First-principles data

HSE06 run on Ru3Ir (Pmm2, orthorhombic) (remark: doubtful: it includes the strain energy of another functional's geometry) finished: E_f = -0.03 eV atom⁻¹
GFN1-xTB (tight binding) run on 2H-WSe2 (P63/mmc, hexagonal), sheared by +3.6% between the [11-20] and [1-100] axes finished: E_strained − E_unstrained = 6.038 meV atom⁻¹, shear stress σs = 2.850 GPa
vdW-DF2 run on Pb2SnSSe2 (P-3m1, trigonal), -1% (10-10) biaxial strain finished: mean atomic volume = 31.1 A^3/atom
AM05 run on In4Te3S (Pm, monoclinic) (remark: doubtful: it includes the strain energy of another functional's geometry) finished: E_f = -0.29 eV atom⁻¹
HSEsol run on SrCaAlGa (F-43m) (remark: without LO-TO splitting) finished: maximum zone-center phonon frequency (no LO-TO splitting) = 194 cm-1
PBEsol run on Co2Pt2Al (C2/m, monoclinic) finished: average distance from the Co site to its 12 nearest neighbors = 2.628 Å
PET-OMAD-S (machine-learned potential) run on Ga4BP4Sb (R3m), at 9 GPa (remark: without LO-TO splitting) finished: maximum zone-center phonon frequency (no LO-TO splitting) = 595 cm-1
EAM (force field) run on CuAg (Pmmn, orthorhombic) finished: mean atomic volume = 14.9 A^3/atom
rev-vdW-DF2 run on Sn2Ge2SSe3 (Pm, monoclinic) finished: harmonic mean of the directional hole effective masses = 0.403 m0, modulus of rigidity (Hill average) = 16.96 GPa, polycrystalline Young's modulus (Hill) = 42.45 GPa, νH = 0.252
HSE06 run on Sc2ZnAl3 (R-3m, rhombohedral) finished: density of states N(E) averaged over approximately EF ± 0.2 eV = 0.543 states/eV per atom, modulus of rigidity (Hill average) = 67.82 GPa, polycrystalline Young's modulus (Hill) = 162.7 GPa, c11 = 181.3 GPa, c12 = 43.03 GPa, c13 = 44.63 GPa
r2SCAN run on CuGaCl4 (I-4, tetragonal), -1% (001) biaxial strain finished: lowest zone-center optical phonon frequency (negative if imaginary) = 58.70 cm-1, average high-frequency dielectric constant = 3.163, polarization-averaged long-wavelength refractive index = 1.778, ne − no = 0.073
PBEsol run on Al5N2As3 (I-4m2, tetragonal), in the unit cell of Ga5N2As3 finished: lowest zone-center optical phonon frequency (negative if imaginary) = 72.50 cm-1